Calculated properties

- TiN(001)/a-SiO$_2$/TiN(001) stack with 1.7 extra O atoms per nm², O atom (bonded to 1 Si at 1.61 Å and 1 Ti at 1.89 Å with an angle of 116°; 4.2 Å from the defect's centre; 1.9 Å into the amorphous SiO2 from the electrode's outer plane) at La on Si's site (2.9 Å into the amorphous SiO2 from the electrode's outer plane) in a stack: PBEsol ΔSCF on r2SCAN geometries (remark: atoms' shifts narrowly missed their lab check; one small model of the interface; atoms move off their sites; the oxide's binding energies are probably too high) core-level O 1s binding energy (from the Fermi level, calibrated to one measured line) 530.18 eV
- (101) face of alpha-cristobalite (SiO$_2$) bearing 4.9 OCH$_3$ groups per square nanometer, surface O atom (bonded to Si, and to In of the adsorbate; 1.2 Å below the adsorbate-free surface's top heavy atom) beside reacted InMe3 (split into C2H6In (on O) and C2H6 (with CH3 from the slab, with no bond to the surface)), adsorbate coverage of 0.61 per nm²: PBEsol ΔSCF on r2SCAN+rVV10 geometries (remark: its lab check passed, but had no case like this; other products may be lower) core-level O 1s binding energy (from the vacuum level of the adsorbate-free surface, calibrated to one measured line) 535.10 eV, core-level O 1s binding-energy shift (relative to the substrate's own line) -1.76 eV
- hydroxylated monoclinic ZrO$_2$($\bar{1}$11) surface (4.5 bridging OH/nm²), surface O atom (bonded to H and Zr, and to C of the adsorbate; 0.4 Å above the adsorbate-free surface's top heavy atom) beside intact adsorbed benzaldehyde, adsorbate coverage of 0.75 per nm²: PBEsol ΔSCF on r2SCAN+rVV10 geometries (remark: its lab check passed, but had no case like this; a bond of the surface opens) core-level O 1s binding energy (from the vacuum level of the adsorbate-free surface, calibrated to one measured line) 537.71 eV, core-level O 1s binding-energy shift (relative to the substrate's own line) 2.88 eV
- hydroxylated cubic bixbyite In$_2$O$_3$(111) (3.4 bridging OH/nm²), O atom (in C9H21O3Ti; bonded to C and Ti, and to In of the surface; one of 2 alike) of the adsorbed product of the step O-H* + Ti(OiPr)4 → O-Ti(OiPr)3* + iPrOH, adsorbate coverage of 0.56 per nm²: HSE06 ΔSCF on r2SCAN+rVV10 geometries (remark: its lab check passed, but had no case like this; the product may have lower forms) core-level O 1s binding energy (from the vacuum level of the adsorbate-free surface, calibrated to one measured line) 535.83 eV, core-level O 1s binding-energy shift (relative to the substrate's own line) 2.00 eV